How well do first-principles methods describe Ca3InP3 (Pnma)?

Density
- measured: 3.25 g/cm³ (orthorhombic, X-ray density)
- calculated, HSEsol: 3.32 g/cm³
- calculated, DFT-r2SCAN: 3.22 g/cm³
- calculated, r²SCAN+rVV10: 3.27 g/cm³